First-principles data

Within r2SCAN ΔSCF on r2SCAN+rVV10 geometries, an O atom (bonded to Ru; one of 3 alike) of intact adsorbed RuO4 on fluorinated (-111) facet of m-HfO2 (θ_F = 18.3 nm⁻²) (adsorbate coverage of 0.76 per nm²) (remark: not checked against measurements; the surface is metastable, as it has a lower form; a bond of the surface opens; less sure, as electrons probably drifted into a level that the hole pulls down) is found to have an O 1s binding energy shift relative to O bonded to Ru in gas-phase RuO4 of -0.29 eV and a screening term in ΔE_B(O 1s) relative to Ru-bound O in RuO4(g) of -1.64 eV.
An O atom (neighbours Ga at 1.82 Å (which has 4 O), In at 2.10 Å (4 O), In at 2.23 Å (5 O); 3.16 Å from the defect) at an O vacancy (charge +2; the missing O was bonded to 1 In and 2 Zn; nearest metals In at 2.3 Å, Zn at 2.5 Å, Zn at 2.8 Å, Ga at 3.2 Å and Ga at 3.4 Å) in amorphous InGaZnO4 with a low mass density of 4.75 g cm⁻³ was studied in r2SCAN ΔSCF (remark: not checked against measurements; a learned potential made the glass; without the cell's charged background, about 0.2 eV higher per unit of positive charge), where its O 1s XPS binding energy shift vs. the mean over O atoms in the defect-free film equals 0.48 eV.
Within HSE06 ΔSCF on r2SCAN geometries, an O atom (neighbours Zn at 2.04 Å (which has 4 O), Zn at 2.04 Å (5 O), In at 2.14 Å (6 O), In at 2.16 Å (6 O)) in amorphous In-Zn oxide (In:Zn = 1:3) (defect-free, quenched sample 3) (remark: not checked against measurements; a learned potential made the glass) is found to have an O 1s XPS binding energy shift vs. the mean over O atoms in the defect-free film of -0.15 eV.
An O atom (in a molecule with no bond to the surface; bonded to H and C; accepting an H bond from O, donating an H bond to O) of intact adsorbed 2,2,6,6-tetramethyl-3,5-heptanedione (enol) on α-cristobalite SiO2(101) with 4.9 single silanols per nm² (coverage 0.61 per nm²) was studied in PBEsol ΔSCF on r2SCAN+rVV10 geometries (remark: not checked against measurements), where its core-level O 1s binding-energy shift (relative to O bonded to H and C in gaseous Hthd) equals 0.70 eV.
Within HSE06 ΔSCF on r2SCAN geometries, an O atom (of a hydroxyl; neighbours In at 2.08 Å (which has 4 O), In at 2.14 Å (6 O); H at 1.025 Å; 1.03 Å from the defect) at an O vacancy holding two H (charge +2; as one H on metal and a hydroxyl; the missing O was bonded to 3 In and 1 Ga; nearest metals In at 2.1 Å, Ga at 2.1 Å, In at 2.4 Å, In at 2.6 Å and In at 3.3 Å) in a-InGaO (In:Ga = 2:1) (remark: a learned potential made the glass; without the cell's charged background, about 0.2 eV higher per unit of positive charge) is found to have an O 1s XPS binding energy shift vs. the mean over O atoms in the defect-free film of 1.07 eV.
An O atom (bonded to 2 Si at 1.62 to 1.65 Å with an angle of 138°; 3.3 Å from the defect's centre; 0.7 Å into the amorphous SiO2 from the Si/SiO2 interface at the channel's upper face) at a Si dangling bond (backed by three Si, a centre of the Pb family) (charge +1; 1.1 Å into the Si from the Si/SiO2 interface at the channel's upper face) in a stack of HfO2 on SiO2/Si(110) was studied in HSE06 ΔSCF (remark: atoms' shifts narrowly missed their lab check; one small model of the interface), where its ΔE_B(O 1s) relative to the average inside the defect-free amorphous SiO2 on the upper channel surface equals -0.05 eV.
Within r2SCAN ΔSCF, an O atom (neighbours In at 2.06 Å (which has 4 O), In at 2.20 Å (6 O), In at 2.20 Å (6 O), In at 2.42 Å (5 O); 2.83 Å from the defect) at an O vacancy (charge 0; the missing O was bonded to 2 In and 1 Ga; nearest metals Ga at 1.8 Å, In at 2.1 Å, In at 2.6 Å, In at 3.1 Å and In at 3.2 Å) in a-In–Ga–Zn–O with cation ratio In:Ga:Zn = 10:1:1 (remark: not checked against measurements; a learned potential made the glass; it may ionize in a larger cell) is found to have an O 1s XPS binding energy shift vs. the mean over O atoms in the defect-free film of 0.46 eV.
An O atom (bonded to C, and to Cu of the surface; accepting an H bond from O) of intact adsorbed acetylacetone (enol) on clean (111) surface of copper (adsorbate coverage of 1.14 per nm²) was studied in PBEsol ΔSCF on r2SCAN+rVV10 geometries (remark: not checked against measurements), where its core-level O 1s binding-energy shift (relative to O bonded to C in gaseous Hacac, after adding the adsorbate-free surface's work function) equals -1.06 eV.